| Crystal | Symmetry | Case | Method | Remark | Result |
|---|---|---|---|---|---|
| TiSi2 | Fddd | 0.2 at.% excess Ti, with a the shortest axis and c the longest | PBEsol + dilute-defect thermodynamics | the same calculation in r2SCAN missed its lab check on diffusion in compounds | c-axis effective activation energy for diffusion mediated by Si vacancies at 300 °C, E_f + Em 2.63 eV; c-axis effective activation energy for diffusion mediated by Ti vacancies at 300 °C, E_f + Em 8.05 eV; c-axis effective activation energy for diffusion mediated by Si interstitials at 300 °C, E_f + Em 3.67 eV; c-axis effective activation energy for diffusion mediated by Ti interstitials at 300 °C, E_f + Em 3.34 eV |
| dissociation of SbCl2 into SbCl and Cl in the gas phase | - | - | CCSD(T)//ωB97X-D3(BJ) | not checked against measurements | energy required to break the bond at T = 0 K 3.14 eV |
| reaction Rh(C2H4)2(Cp)* + O* → Rh(cyclo[CCHCHCHCH])(C2H4)2* + OH* on Rh(111) precovered with 5.1 O per nm² | - | cell cross-section 1.57 nm^2 | rev-vdW-DF2 | this method missed its lab check on clean surfaces' barriers | energy barrier measured from the isolated adsorbed reactants 1.03 eV |
| BaCuSb | P6_3/mmc, #194 | crystal structure from r2SCAN | r2SCAN + spin-orbit coupling | without dispersion, so weakly bound layers or chains may lie too far apart; its Fermi surface is small, so slight doping could change this greatly; it has a gap, or nearly one, in some functional, so may be no metal | ballistic conductance per unit area across the (0001) plane 0.0148 ×10¹⁵ S/m²; ballistic conductance per unit area across the (10-10) plane 0.0248 ×10¹⁵ S/m²; ballistic conductance per unit area across the (11-20) plane 0.0249 ×10¹⁵ S/m²; ballistic conductance per unit area across the (10-11) plane 0.0237 ×10¹⁵ S/m² |
| amorphous indium gallium zinc oxide with an atomic ratio of In:Ga:Zn = 5:1:3 | - | O atom (bonded to 2 In and 2 Zn; 3.23 Å from the defect) at interstitial H (charge -1; as a hydroxyl; nearest metals Zn at 2.4 Å, Zn at 2.5 Å, In at 2.5 Å, In at 2.9 Å and In at 3.3 Å) | HSE06 on r2SCAN geometries | such values missed their lab check; a learned potential made the glass; it may ionize in a larger cell; metals trap two of the electrons, and in HSE06 such forms are almost never as stable as charge +1; includes a lasting rearrangement of the glass | ¹⁷O quadrupolar coupling constant C_Q -3.08 MHz |
| h-boron nitride | P6_3/mmc, #194 | Re dopant on a B site | HSE06 hybrid DFT | a charge may not be stable | lowest thermodynamically stable charge state -2 e |
| gaseous TeEt2 | - | name: diethyltellurium | CCSD(T)//ωB97X-D3(BJ) | not checked against measurements | ionisation energy (vertical) 7.68 eV; adiabatic ionization energy (AIE) 7.65 eV |
| bare (111) surface of Cu2O | - | ordered monolayer of the alcohol C18H38O (R-OH → RO* + H*, R = octadecyl, H* on a surface anion), 3.23 molecules/nm², 1 per cell | rev-vdW-DF2 | not checked against measurements; a non-stoichiometric surface may be more stable; protons moved, so the layer isn't quite the equation's product; includes a rearrangement of the surface | energy change per molecule on reaction of the gas with the uncoated surface (negative if energy is released) -2.55 eV; area-normalized reaction energy with respect to the uncoated substrate and the vapor (negative values favorable) -8.2 eV/nm² |
| Si2N2O | Cmc21 | C on N's site next to P on Si's site, charge 0 | r2SCAN meta-GGA | - | net Bader charge of one oxygen atom located 2.1 Å from the centre of the defect -1.61 e; N Bader charge (mean of 2 atoms, 2.1 Å from defect centre) -2.24 e; Si Bader charge (mean of 2 atoms, 2.3 Å from defect centre) 3.07 e; net Bader charge of one nitrogen atom located 3.0 Å from the centre of the defect -2.31 e; net Bader charge of one silicon atom located 3.0 Å from the centre of the defect 3.12 e; net Bader charge of one oxygen atom located 3.1 Å from the centre of the defect -1.64 e |
| CsCl-type MgRh | Pm-3m, #221 | - | RPBE | not checked against measurements | electron-phonon coupling parameter 0.179; transport electron-phonon coupling constant λtr 0.192; ωln (log-averaged phonon frequency) 13.4 meV |
| Lu-doped wurtzite AlN with Lu on 16.7% of cation sites | - | (0001) epitaxial film, -3% biaxial strain, alloy modeled by one Al40Lu8N48 SQS | r2SCAN meta-GGA | the same calculation in r2SCAN+rVV10 missed its lab check | kt² 3.6 % |
| clean (100) surface of MgO | - | surface Mg atom (bonded to 5 O, and to N of the adsorbate; level with the adsorbate-free surface's top heavy atom) beside intact adsorbed trisilylamine, coverage 0.71 × 10¹⁴ cm⁻² | r2SCAN+rVV10 | at best metastable, as a reacted form is lower | minimum Mg–O bond length 2.01 Å; maximum bond distance r_max(Mg–O) 2.24 Å; Mg–N(ads) bond length 2.43 Å |
| CH3CH(CH3)N adsorbed on θ-CuAl2(001) with Al termination | - | - | RPBE//rev-vdW-DF2 | the same calculation in rev-vdW-DF2 missed its lab check | energy of formation from CH4(g), NH3(g) and H2(g) 1.78 eV |
| RhAl | Pm-3m | Co on Rh's site | DFT (PBEsol) | not checked against measurements; it's magnetic in only some functionals | ΔEf relative to the most stable Co site (Rh-rich limit set by E_f = 0 for a native defect) 0.83 eV; ΔEf relative to the most stable Co site (Al-rich limit set by E_f = 0 for a native defect) 0.00 eV; relative formation energy of Co (most stable site = 0) at chemical potentials midway between the two limits 0.00 eV |
| free-standing ZrO2 slab (parent phase: polar orthorhombic Pca21, orientation: (001), cation layers: 6) | - | polar axis ∥ c, H2O coverage of 3 per 27 Å² cell on each face, face signs from as-cut P | HSE06 on r2SCAN+rVV10 geometries | not checked against measurements; the film left that phase as it relaxed, and what it became depends on the search | surface excess energy per unit area relative to the parent crystal and gaseous H2O at 0 K, averaged over both sides -0.432 J m-2; excess energy over the bulk monoclinic (P21/c) polymorph and free H2O molecules at 0 K -57.4 meV per cation |
| amorphous SiO2 surface with an OH density of 4.1 nm⁻² | - | bis(tert-butylimido)bis(dimethylamido)molybdenum adsorbed on a full inhibitor layer of butylphosphonic acid (bound by BuPO3H2 + OH* → PC4H10O3* + H2O; 3.4 per nm²), less one molecule per cell,, simulation cell cross-section 1.45 nm² | optB88-vdW//r2SCAN+rVV10 | not checked against measurements; one patch of a glass that a learned potential made; the slab has a lower form | adsorption energy for molecular (undissociated) adsorption, negative if favourable -1.58 eV |